DFT results

| Formula | Case | Method | Remark | Surface stress f_xx (x along the 4.40 Å cell edge, tensile > 0) [N/m] | Diagonal component of the surface stress tensor perpendicular to the 4.40 Å lattice vector (tension taken as positive) [N/m] | Magnitude of the shear component of the surface stress along the 4.40 Å axis [N/m] |
|---|---|---|---|---|---|---|
| free-standing GeO2 in the rutile structure (P42/mnm, (101) slab, thickness = 5 cation layers) | without adsorbed species | r2SCAN+rVV10 | not checked against measurements | 0.31 | 1.56 | 0.00 |